{"formula": "pristine Ir(111)", "case": "Cl atom (bonded to 3 Ir of the surface; one of 2 alike) of the adsorbed product of the step MoO2Cl* → MoO2* + Cl* (earlier: MoO2Cl2 dissociates at its bond to Cl), adsorption density 0.98 nm⁻²", "xc": "r2SCAN+rVV10", "remark": "the product may have lower forms", "shortest bond length Cl-Ir (to the surface) [Å]": 2.47, "longest bond length Cl-Ir (to the surface) [Å]": 2.51, "height above the adsorbate-free surface's top heavy atom [Å]": 1.9}